Simulation summary

zinc-blende GeSi, H-C pair (H_{i}–C_{Si}), chemically ordered alloy, total spin moment of 1 μ_B in the 0 charge state and 0 μ_B in the -1 charge state, with the -1 state in a metastable geometry | DD-r2SCAN (remark: the same atoms are lower as another defect; such values missed their lab check) | vertical PL energy, conduction band electron captured by the defect at q = 0 0.07 eV | vertical optical ionization energy, electron to the conduction band, initial charge state -1 0.42 eV | vertical transition energy for radiative hole capture, initial charge state -1 0.67 eV | optical ionization energy (vertical) for hole detrapping from charge 0 1.02 eV
Ni(EtCp)2 adsorbed on Al-terminated Ni2Al3(10-11) | detailed balance with unit sticking on optB88-vdW//rev-vdW-DF2 (remark: the same calculation in rev-vdW-DF2 missed its lab check on binding energies) | log₁₀ of the desorption rate coefficient in s⁻¹ at 200 °C -2.8 | log₁₀ of the desorption rate coefficient in s⁻¹ at 300 °C 1.2 | log₁₀ of the desorption rate coefficient in s⁻¹ at 400 °C 4.0
amorphous InGaZnO4 surface carrying 6.9 × 10¹⁴ OH/cm², band of the O-H stretch of OH bonded to Ga (one mode per cell) at the reacting site before the step O-H* + O-SiH2(NEt2)* → (O)2SiH2* + HNEt2 (earlier: SiH2(NEt2)2 binds at O-H and loses NEt2 as HNEt2), A_cell = 1.2 nm² | rev-vdW-DF2 (remark: one small patch, and a learned potential made the glass) | mean bond length ⟨r⟩ of the stretching bonds 0.974 Å
Al3Ru2 [I4/mmm, tetragonal], C_{i} migration, highest saddle point on the [001] migration path, C adjacent to 2 Ru and 2 Al | r²SCAN | lower C vibrational frequency ħω normal to the jump path in a rigid host lattice 76 meV | higher vibrational energy ħω of C perpendicular to the migration path (host atoms fixed) 109 meV
perovskite-type SrTiO3 co-doped on the Ti sublattice with 1 In and 1 Nb per 8 formula units, stress-free P1 cell, most stable ordering found, pseudocubic frame with a ≤ b ≤ c, single-domain state at 0 K, strain held fixed | LDA (remark: the same calculation in r2SCAN+rVV10 missed its lab check; seems to include a switch that may be irreversible; the cell is polar, so this may be a frozen ferroelectric's response; omits the quantum motion that keeps real SrTiO3 non-polar) | effective dielectric constant along the c axis over a ±1 MV/cm field range 173 | induced polarization P_ind at E = 1 MV/cm (along c, stiffer polarity) 12.70 μC cm⁻² | stored energy density at 1 MV/cm along c (stiffer field polarity) 4.46 J/cm³ | ΔP_c at 1 MV/cm (E ∥ c, softer sense) 17.67 μC cm⁻² | volumetric energy density stored on charging to 1 MV/cm along c with the softer bias polarity 4.43 J/cm³
Si42C10O64 model of amorphous silicon oxycarbide containing 9 at.% carbon and no hydrogen, reaction Si-C + HCl → Si-Cl + H-C of one molecule with one Si-C bond, at a 1.89 Å scissile bond chosen as representative, where the attacked silicon has 2 O and 2 C ligands and the leaving carbon binds 4 Si, its other bonds at 82°, 112° and 120° to this one | r2SCAN+rVV10 (remark: not checked against measurements; the glass is a bond-switching model) | initial-state energy (molecule next to the bond) referenced to the free gas and the bare glass -0.44 eV
α-cristobalite SiO2(101) surface with 4.9 single silanol groups per nm², Cl atom (in C2H5Cl3Ta; bonded to Ta; accepting an H bond from O; one of 3 alike) of the adsorbed product of the step O-TaCl4* + BEt3 → O-TaEtCl3* + BEt2Cl (earlier: TaCl5 binds at O-H and loses Cl as HCl), adsorbate coverage of 0.61 per nm² | HSE06 ΔSCF on r2SCAN+rVV10 geometries (remark: not checked against measurements; the product may have lower forms) | Cl 2p3/2 CLS relative to gas-phase TaCl5 (Cl bonded to Ta, averaged over 5 atoms) -1.04 eV
gaseous SnH3(OMe), name: trihydrido(methoxo)tin | G0W0@ωB97X-D3(BJ)//ωB97X-D3(BJ) (remark: not checked against measurements) | binding energy of occupied level 2, counted from the highest, with levels of like energy grouped 10.8 eV | binding energy of occupied level 3, counted from the highest, with levels of like energy grouped 12.3 eV | binding energy of occupied level 4, counted from the highest, with levels of like energy grouped 14.5 eV | binding energy of occupied level 5, counted from the highest, with levels of like energy grouped 15.3 eV | binding energy of occupied level 6, counted from the highest, with levels of like energy grouped 17.6 eV | binding energy of occupied level 7, counted from the highest, with levels of like energy grouped 21.9 eV